Computed values

Formula  Method  Remark  Result
Mn adatom on Pt(111)  transition-state theory on RPBE with r²SCAN+rVV10's prefactor  the same calculation in r2SCAN+rVV10 missed its lab check on barriers  k_hop per path along the easiest direction (T = 25 °C) 1.1e+10 s⁻¹; k_hop per path along the easiest direction (T = 100 °C) 3.3e+10 s⁻¹; k_hop per path along the easiest direction (T = 250 °C) 1.1e+11 s⁻¹
single molybdenum adatom on Al(111) whose surface layer is a quarter Mn  transition-state theory on RPBE  not checked against measurements; the search for paths was incomplete; a lower route may have been missed; the adatom is metastable, as it's lower once it enters or rearranges the surface; the adatom is partly embedded, or the surface buckles under it; the added element's arrangement is assumed; the prefactor is assumed, and may be tenfold off  k_hop per path along the easiest direction (T = 25 °C) 1.3e-23 s⁻¹; k_hop per path along the easiest direction (T = 100 °C) 2.4e-16 s⁻¹; k_hop per path along the easiest direction (T = 250 °C) 5e-08 s⁻¹; k_hop per path along the easiest direction (T = 400 °C) 0.0022 s⁻¹
single Co adatom on fcc Co(111)  transition-state theory on RPBE  the same calculation in r2SCAN+rVV10 missed its lab check on barriers; only a scale, as the barrier is under 3 kT  k_hop per path along the easiest direction (T = 250 °C) 1.5e+11 s⁻¹; k_hop per path along the easiest direction (T = 400 °C) 2.9e+11 s⁻¹
a single Nb adatom on monolayer MoTe2  transition-state theory on r²SCAN+rVV10  this method missed its lab check on barriers; the adatom is metastable, as it's lower once it enters or rearranges the surface; the program warned about an electronic state  k_hop per path along the easiest direction (T = 25 °C) 11000 s⁻¹; k_hop per path along the easiest direction (T = 100 °C) 640000 s⁻¹; k_hop per path along the easiest direction (T = 250 °C) 6.7e+07 s⁻¹; k_hop per path along the easiest direction (T = 400 °C) 8.9e+08 s⁻¹
isolated Na adatom on clean anatase TiO₂(101)  transition-state theory on HSE06//r²SCAN+rVV10 with r²SCAN+rVV10's prefactor  the same calculation in r2SCAN+rVV10 missed its lab check on barriers; the program warned about an electronic state  k_hop per path along the easiest direction (T = 25 °C) 240 s⁻¹; k_hop per path along the easiest direction (T = 100 °C) 27000 s⁻¹; k_hop per path along the easiest direction (T = 250 °C) 5.8e+06 s⁻¹; k_hop per path along the easiest direction (T = 400 °C) 1.1e+08 s⁻¹
atomic Ge on a single HfS₂ sheet (1T polytype, isolated adatom)  transition-state theory on rev-vdW-DF2 with r²SCAN+rVV10's prefactor  the same calculation in r2SCAN+rVV10 missed its lab check on barriers  k_hop per path along the easiest direction (T = 25 °C) 29000 s⁻¹; k_hop per path along the easiest direction (T = 100 °C) 1.2e+06 s⁻¹; k_hop per path along the easiest direction (T = 250 °C) 9.2e+07 s⁻¹; k_hop per path along the easiest direction (T = 400 °C) 1e+09 s⁻¹
Mg adatom on Ta(110)  transition-state theory on PBEsol with r²SCAN+rVV10's prefactor  the same calculation in r2SCAN+rVV10 missed its lab check on barriers  k_hop per path along the easiest direction (T = 25 °C) 1.7e+10 s⁻¹; k_hop per path along the easiest direction (T = 100 °C) 4.2e+10 s⁻¹
a single Ag adatom on Hf(0001)  transition-state theory on PBEsol  the same calculation in r2SCAN+rVV10 missed its lab check on barriers  k_hop per path along the easiest direction (T = 25 °C) 1.9e+10 s⁻¹; k_hop per path along the easiest direction (T = 100 °C) 4.5e+10 s⁻¹
In adatom on Cu(110)  transition-state theory on r²SCAN+rVV10  this method missed its lab check on barriers  k_hop per path along the easiest direction (T = 25 °C) 3.9e+08 s⁻¹; k_hop per path along the easiest direction (T = 100 °C) 2.1e+09 s⁻¹; k_hop per path along the easiest direction (T = 250 °C) 1.4e+10 s⁻¹; k_hop per path along the easiest direction (T = 400 °C) 3.9e+10 s⁻¹
Co adatom on pseudomorphic 2 ML Cu/Rh(111)  transition-state theory on PBEsol  not checked against measurements; the added element's arrangement is assumed; only a scale, as the barrier is under 3 kT  k_hop per path along the easiest direction (T = 25 °C) 6.8e+11 s⁻¹; k_hop per path along the easiest direction (T = 100 °C) 9.2e+11 s⁻¹; k_hop per path along the easiest direction (T = 250 °C) 1.3e+12 s⁻¹; k_hop per path along the easiest direction (T = 400 °C) 1.6e+12 s⁻¹
single Au atom adsorbed on Ti(0001) at a biaxial strain of −3%  transition-state theory on PBEsol  not checked against measurements; the program warned about an electronic state; the clean slab's structure differs between functionals; only a scale, as the barrier is under 3 kT  k_hop per path along the easiest direction (T = 100 °C) 8.6e+10 s⁻¹; k_hop per path along the easiest direction (T = 250 °C) 1.9e+11 s⁻¹; k_hop per path along the easiest direction (T = 400 °C) 3.1e+11 s⁻¹
single In adatom on uncoated AlN(101̄0)  transition-state theory on rev-vdW-DF2 with r²SCAN+rVV10's prefactor  the same calculation in r2SCAN+rVV10 missed its lab check on barriers  k_hop per path along the easiest direction (T = 25 °C) 4.3e+10 s⁻¹
Mn adatom on Re(0001)  transition-state theory on RPBE with r²SCAN+rVV10's prefactor  the same calculation in r2SCAN+rVV10 missed its lab check on barriers; only a scale, as the barrier is under 3 kT  k_hop per path along the easiest direction (T = 100 °C) 1e+11 s⁻¹; k_hop per path along the easiest direction (T = 250 °C) 2.3e+11 s⁻¹; k_hop per path along the easiest direction (T = 400 °C) 3.7e+11 s⁻¹
Sn_1 on monolayer MoSe₂  transition-state theory on HSE06//r²SCAN+rVV10 with r²SCAN+rVV10's prefactor  the same calculation in r2SCAN+rVV10 missed its lab check on barriers; only a scale, as the barrier is under 3 kT  k_hop per path along the easiest direction (T = 400 °C) 1.2e+10 s⁻¹
single Ag adatom on 1.5% biaxially tensile-strained Ru(0001)  transition-state theory on PBEsol with r²SCAN+rVV10's prefactor  not checked against measurements; only a scale, as the barrier is under 3 kT  k_hop per path along the easiest direction (T = 100 °C) 9.4e+10 s⁻¹; k_hop per path along the easiest direction (T = 250 °C) 1.9e+11 s⁻¹; k_hop per path along the easiest direction (T = 400 °C) 2.9e+11 s⁻¹
Au adatom on Ag(100)  transition-state theory on RPBE with r²SCAN+rVV10's prefactor  the same calculation in r2SCAN+rVV10 missed its lab check on barriers  k_hop per path along the easiest direction (T = 25 °C) 17000 s⁻¹; k_hop per path along the easiest direction (T = 100 °C) 700000 s⁻¹; k_hop per path along the easiest direction (T = 250 °C) 5e+07 s⁻¹; k_hop per path along the easiest direction (T = 400 °C) 5.3e+08 s⁻¹
single Mn adatom on uncoated RuAl(110)  transition-state theory on RPBE with rev-vdW-DF2's prefactor  the same calculation in r2SCAN+rVV10 missed its lab check on barriers  k_hop per path along the easiest direction (T = 25 °C) 280 s⁻¹; k_hop per path along the easiest direction (T = 100 °C) 32000 s⁻¹; k_hop per path along the easiest direction (T = 250 °C) 7.4e+06 s⁻¹; k_hop per path along the easiest direction (T = 400 °C) 1.5e+08 s⁻¹
single tungsten adatom on Mo(110) whose surface layer is a quarter Ta  transition-state theory on r²SCAN+rVV10  not checked against measurements; the added element's arrangement is assumed  k_hop per path along the easiest direction (T = 25 °C) 9.4e-11 s⁻¹; k_hop per path along the easiest direction (T = 100 °C) 2.9e-06 s⁻¹; k_hop per path along the easiest direction (T = 250 °C) 0.37 s⁻¹; k_hop per path along the easiest direction (T = 400 °C) 250 s⁻¹
Cu adatom on Au(100)  transition-state theory on PBEsol with r²SCAN+rVV10's prefactor  the same calculation in r2SCAN+rVV10 missed its lab check on barriers  k_hop per path along the easiest direction (T = 25 °C) 0.0021 s⁻¹; k_hop per path along the easiest direction (T = 100 °C) 2.5 s⁻¹; k_hop per path along the easiest direction (T = 250 °C) 8000 s⁻¹; k_hop per path along the easiest direction (T = 400 °C) 700000 s⁻¹
single In adatom on bare CoSi2(111), ending in a Si-Co-Si trilayer  transition-state theory on r²SCAN+rVV10  this method missed its lab check on barriers  k_hop per path along the easiest direction (T = 25 °C) 110000 s⁻¹; k_hop per path along the easiest direction (T = 100 °C) 3.4e+06 s⁻¹; k_hop per path along the easiest direction (T = 250 °C) 1.7e+08 s⁻¹; k_hop per path along the easiest direction (T = 400 °C) 1.5e+09 s⁻¹
single C atom adsorbed on monolayer hexagonal BN  transition-state theory on PBEsol with r²SCAN+rVV10's prefactor  the same calculation in r2SCAN+rVV10 missed its lab check on barriers; the adatom is metastable, as it's lower once it enters or rearranges the surface; assumes that the spin changes freely along the path  k_hop per path along the easiest direction (T = 25 °C) 91000 s⁻¹; k_hop per path along the easiest direction (T = 100 °C) 3.2e+06 s⁻¹; k_hop per path along the easiest direction (T = 250 °C) 1.7e+08 s⁻¹; k_hop per path along the easiest direction (T = 400 °C) 1.6e+09 s⁻¹
single Zr adatom on uncoated ZrN(100)  transition-state theory on rev-vdW-DF2 with r²SCAN+rVV10's prefactor  the same calculation in r2SCAN+rVV10 missed its lab check on barriers; the program warned about an electronic state  k_hop per path along the easiest direction (T = 25 °C) 0.28 s⁻¹; k_hop per path along the easiest direction (T = 100 °C) 110 s⁻¹; k_hop per path along the easiest direction (T = 250 °C) 94000 s⁻¹; k_hop per path along the easiest direction (T = 400 °C) 4e+06 s⁻¹
single Pt adatom on diamond(111):H with every top C atom bearing one H  transition-state theory on HSE06//r²SCAN+rVV10  the same calculation in r2SCAN+rVV10 missed its lab check on barriers; it has partly or wholly broken a bond of the surface; the prefactor is assumed, and may be tenfold off  k_hop per path along the easiest direction (T = 25 °C) 5.1e-12 s⁻¹; k_hop per path along the easiest direction (T = 100 °C) 4.4e-07 s⁻¹; k_hop per path along the easiest direction (T = 250 °C) 0.20 s⁻¹; k_hop per path along the easiest direction (T = 400 °C) 300 s⁻¹
Hf adatom on Pd(100)  transition-state theory on RPBE with PBEsol's prefactor  the same calculation in r2SCAN+rVV10 missed its lab check on barriers; the program warned about an electronic state; the slab's magnetism may be an artefact  k_hop per path along the easiest direction (T = 25 °C) 9.3e-11 s⁻¹; k_hop per path along the easiest direction (T = 100 °C) 3e-06 s⁻¹; k_hop per path along the easiest direction (T = 250 °C) 0.40 s⁻¹; k_hop per path along the easiest direction (T = 400 °C) 280 s⁻¹
a single W adatom on Mg(0001)  transition-state theory on r²SCAN+rVV10  this method missed its lab check on barriers; the adatom is metastable, as it's lower once it enters or rearranges the surface; only a scale, as the barrier is under 3 kT  k_hop per path along the easiest direction (T = 25 °C) 1.5e+11 s⁻¹; k_hop per path along the easiest direction (T = 100 °C) 2.3e+11 s⁻¹; k_hop per path along the easiest direction (T = 250 °C) 3.8e+11 s⁻¹; k_hop per path along the easiest direction (T = 400 °C) 5e+11 s⁻¹
O adatom on W(100)  transition-state theory on RPBE with r²SCAN+rVV10's prefactor  the same calculation in r2SCAN+rVV10 missed its lab check on barriers  k_hop per path along the easiest direction (T = 25 °C) 23000 s⁻¹; k_hop per path along the easiest direction (T = 100 °C) 1.4e+06 s⁻¹; k_hop per path along the easiest direction (T = 250 °C) 1.4e+08 s⁻¹; k_hop per path along the easiest direction (T = 400 °C) 1.8e+09 s⁻¹
atomic Au on a single PtSe₂ sheet (1T polytype, isolated adatom)  transition-state theory on rev-vdW-DF2 with r²SCAN+rVV10's prefactor  the same calculation in r2SCAN+rVV10 missed its lab check on barriers  k_hop per path along the easiest direction (T = 25 °C) 1.1e+09 s⁻¹; k_hop per path along the easiest direction (T = 100 °C) 4.4e+09 s⁻¹; k_hop per path along the easiest direction (T = 250 °C) 2.1e+10 s⁻¹; k_hop per path along the easiest direction (T = 400 °C) 5.1e+10 s⁻¹
Bi adatom on Nb(110)  transition-state theory on r²SCAN+rVV10  this method missed its lab check on barriers  k_hop per path along the easiest direction (T = 25 °C) 1e+07 s⁻¹; k_hop per path along the easiest direction (T = 100 °C) 1.1e+08 s⁻¹; k_hop per path along the easiest direction (T = 250 °C) 1.5e+09 s⁻¹; k_hop per path along the easiest direction (T = 400 °C) 6.7e+09 s⁻¹
a single Bi adatom on Zr(0001)  transition-state theory on RPBE with PBEsol's prefactor  the same calculation in r2SCAN+rVV10 missed its lab check on barriers; the program warned about an electronic state; the slab's magnetism may be an artefact; only a scale, as the barrier is under 3 kT  k_hop per path along the easiest direction (T = 25 °C) 4.3e+11 s⁻¹; k_hop per path along the easiest direction (T = 100 °C) 5.5e+11 s⁻¹; k_hop per path along the easiest direction (T = 250 °C) 7.3e+11 s⁻¹; k_hop per path along the easiest direction (T = 400 °C) 8.5e+11 s⁻¹
single B adatom on uncoated MgO(100)  transition-state theory on r²SCAN+rVV10  this method missed its lab check on barriers  k_hop per path along the easiest direction (T = 25 °C) 1.5e-09 s⁻¹; k_hop per path along the easiest direction (T = 100 °C) 3.5e-05 s⁻¹; k_hop per path along the easiest direction (T = 250 °C) 3.5 s⁻¹; k_hop per path along the easiest direction (T = 400 °C) 2100 s⁻¹
atomic Re on a single ZrS₂ sheet (1T polytype, isolated adatom)  transition-state theory on PBEsol  the same calculation in r2SCAN+rVV10 missed its lab check on barriers; the prefactor is assumed, and may be tenfold off  k_hop per path along the easiest direction (T = 25 °C) 0.53 s⁻¹; k_hop per path along the easiest direction (T = 100 °C) 280 s⁻¹; k_hop per path along the easiest direction (T = 250 °C) 390000 s⁻¹; k_hop per path along the easiest direction (T = 400 °C) 2.3e+07 s⁻¹
Pb adatom on Ir(111)  transition-state theory on PBEsol with r²SCAN+rVV10's prefactor  the same calculation in r2SCAN+rVV10 missed its lab check on barriers; only a scale, as the barrier is under 3 kT  k_hop per path along the easiest direction (T = 100 °C) 6e+10 s⁻¹; k_hop per path along the easiest direction (T = 250 °C) 1.3e+11 s⁻¹; k_hop per path along the easiest direction (T = 400 °C) 2e+11 s⁻¹